formula  symmetry  system  functional  remark  result
ZnCd2Se2Te  P3m1  -  DFT-PBE  -  calculated E_g^dir 0.484 eV
TiZrMg₂O₆  P4/mmm, no. 123  -  AM05  doubtful  reciprocal of the direction-averaged inverse hole effective mass 1.607 m0
SnHfSe₂Te₂  Pm, no. 6  +2.4% biaxial strain parallel to (100)  r2SCAN+rVV10  doubtful  strain energy E_s 10.42 meV/atom
SnRu₂Sr₃O₉  Cmmm, no. 65  +1.5% biaxial strain in (001), no Poisson relaxation  DFT-PBE  -  nearest-neighbor distance averaged over all atoms 2.177 Å; shortest Sn–neighbor distance in the first coordination shell 2.009 Å; largest Sn–ligand distance in the first coordination shell 2.087 Å
TiZrO₄  Cmmm, no. 65  -  SevenNet-0+D3(BJ) (machine-learned potential)  -  atomic volume 11.8 Å³/atom
Al₂PCl  Pmn2₁, no. 31  -  MACE-MPA-0 (machine-learned potential)  -  lowest zone-centre optic mode frequency (negative when imaginary) 43.05 1/cm
Cs2Se3  Cmc21  -  MACE-MPA-0 (machine-learned potential)  doubtful: it relaxed to a cell whose proportions differ from the given one's by over 8%  G_VRH 4.50 GPa; VRH-averaged elastic modulus E 11.92 GPa; ν_VRH 0.325; longitudinal wave speed c_L in a polycrystal 2.077 km s⁻¹; polycrystalline shear wave velocity 1.058 km s⁻¹; Θ_D (elastic) 101.9 K
CuCo₅  P-6m2, no. 187  -  DFT-PBE  -  atomic volume 11.0 Å³/atom
hcp Pd  P63/mmc  -  PET-MAD-S 1.6 (machine-learned potential)  -  lowest zone-centre optic mode frequency (negative when imaginary) 71.37 1/cm
FeNi₃  I4/mmm, no. 139  -  DFT-PBEsol  -  mass density 9.101 g cm⁻³; nearest-neighbor distance averaged over all atoms 2.464 Å; a 3.484 Å; lattice constant c 6.970 Å; d_min(Ni–any atom) 2.464 Å
LuLaTl₂S₄  C2/m, no. 12  in the unit cell of Cs₂LaLuS₄  DFT-r2SCAN  -  reciprocal of the direction-averaged inverse hole effective mass 0.651 m0
GeSiCSn  R3m, no. 160  uniaxial strain ∥ [0001]: +2%, transverse dimensions constant  DFT (LDA)  -  mean density of states in a window of roughly ±0.2 eV centred on E_F 0.045 states/eV per atom; strain energy E_s 5.213 meV/atom; σ (uniaxial, tension positive) 4.584 GPa
Pb₂ZnNi  P-3m1, no. 164  -  DFT-PBEsol  -  mass density 10.82 g cm⁻³; nearest-neighbor distance averaged over all atoms 2.628 Å; a 4.351 Å; lattice constant c 5.041 Å; average of the 6 shortest interatomic distances from the Pb site 2.815 Å
H₂CdGeO₄  Pm, no. 6  -  DFT-PBEsol  -  E_f -1.36 eV/atom
HfPtS4  P2/m  -  GW (G0W0 from PBE)  -  calculated band gap E_g 1.35 eV
CoAuAgO₂  C2/c, no. 15  -  PBE+U  -  E_f -0.62 eV/atom